DFT results

According to r2SCAN, CaLaCoNbO6 in Pc has a mass per unit volume of 5.75 g/cm^3, a ΔE vs. competing phases of 12 meV per atom and a cohesive energy of 6.36 eV per atom.

At the r2SCAN level, antiperovskite Y3InC shows a mass per unit volume of 5.49 g/cm^3, a ΔE vs. competing phases of -109 meV per atom, a cohesive energy of 5.17 eV per atom and a N(EF) of 0.07 per eV per atom.

At the r2SCAN level, the (110) facet of LaNi3Ge2 in Imma (spin-paired calculation) (remark: perhaps lowered by a distortion) shows a γ_surf of 1.08 J/m^2.

According to r2SCAN, the (010) facet of Sr8Zr7VO24 in P-1 has a γ_surf of 1.36 J/m^2.

According to r²SCAN+DMFT at 600 K with a fixed double counting, brezinaite (Cr3S4) in C2/m (double counting: fixed, kelvin: 600) has a magnetic-ion contribution to the states at the poorer edge of the DMFT gap (0 if there is no gap or a wide band sets it) of 0.00 %.

According to r²SCAN+rVV10, Cs2GeSe4 in C2/m has an E_f of -0.94 eV per atom.

According to r2SCAN, the (110) facet of LaPt2Zn9 in I41/amd (slab: large) has a DFT-r2SCAN adsorption energy of atomic chlorine of -2.12 eV, a r²SCAN adsorption energy of OH of -1.37 eV and an E_ads(Cl) − E_ads(OH) (r²SCAN) of -0.749 eV.

According to r2SCAN, the (001) facet of BaCu9Si4 in I4/mcm (remark: on (001), next to Cu) has an energy barrier for H2 dissociation from the molecularly adsorbed state (r²SCAN) of 0.50 eV, a DFT-r2SCAN reaction barrier for H2 dissociation starting from the free molecule and clean surface of 0.435 eV and a r²SCAN transition state energy for dissociative chemisorption of H2 of 0.43 eV.